[PET-MAD-S 1.6 (machine-learned potential)] orthorhombic Pt3SbSnZn3 (space group Pmm2, no. 25), (100) in-plane biaxial strain of +1.5% (remark: doubtful: it relaxed to a cell whose proportions differ from the given one's by over 8%): ΔE vs. the undeformed cell = 2.496 meV per atom, mean biaxial stress (tension positive) = 1.505 GPa
[SevenNet-0 (machine-learned potential)] delta-HfN, uniaxial strain ε = -2% along [001]: ΔE vs. the undeformed cell = 6.227 meV per atom, applied uniaxial stress (σ > 0 for tension) = -8.958 GPa
[LDA] zinc-blende ZnS (space group F-43m), +1% biaxial strain in the (111) plane: ΔE vs. the undeformed cell = 2.005 meV per atom, mean biaxial stress (tension positive) = 1.691 GPa
[MACE-MPA-0 (machine-learned potential)] ordered SnS1.25Te0.5Se0.25, ultrathin sheet, biaxially strained in plane by +1%: ΔE vs. the undeformed cell = 1.906 meV per atom, average in-plane stress σ_2D (+ tensile, − compressive) = 0.705 N/m
[SevenNet-l3i5 (machine-learned potential)] monoclinic AgCrO2 (space group C2/m, no. 12), (010) in-plane biaxial strain of +0.75% (remark: doubtful): ΔE vs. the undeformed cell = 1.134 meV per atom, mean biaxial stress (tension positive) = 1.917 GPa
[MACE-MPA-0 (machine-learned potential)] monoclinic GeSiTi (space group C2/c, no. 15), uniaxial strain ε = -1% along [001]: ΔE vs. the undeformed cell = 1.294 meV per atom, applied uniaxial stress (σ > 0 for tension) = -2.780 GPa
[PBEsol] monoclinic GeSi5W3 (space group Cm, no. 8), (010) in-plane biaxial strain of -2%: ΔE vs. the undeformed cell = 21.10 meV per atom, mean biaxial stress (tension positive) = -12.93 GPa
[PET-MAD-S 1.6+D3(BJ) (machine-learned potential)] tetragonal ordered PbZr0.5Ti0.5O3 (space group P4mm, no. 99), (100) in-plane biaxial strain of -3%: ΔE vs. the undeformed cell = 17.86 meV per atom, mean biaxial stress (tension positive) = -7.572 GPa
[PBE] BiF3 (space group Pnma), -4.5% biaxial strain in the (001) plane, other dimensions held: ΔE vs. the undeformed cell = 44.59 meV per atom, mean biaxial stress (tension positive) = -11.23 GPa
[PBE] half-Heusler BiNiY, under biaxial strain of +3% in the (001) plane, other dimensions fixed: ΔE vs. the undeformed cell = 22.97 meV per atom, mean biaxial stress (tension positive) = 5.106 GPa
[SevenNet-0 (machine-learned potential)] rhombohedral GeN4Si2 (space group R3m, no. 160), (11-20) in-plane biaxial strain of +3.6%: ΔE vs. the undeformed cell = 43.25 meV per atom, mean biaxial stress (tension positive) = 19.43 GPa
[PET-OMat-S (machine-learned potential)] orthorhombic In2N4ScY (space group Pmm2, no. 25), uniaxial strain ε = +1.6% along [100]: ΔE vs. the undeformed cell = 2.861 meV per atom, applied uniaxial stress (σ > 0 for tension) = 4.312 GPa